First-principles data

At the r2SCAN+rVV10 level, Bi2Pd2O2Te (I4mm, #107) shows a magnetic moment of 0.0 μB per atom.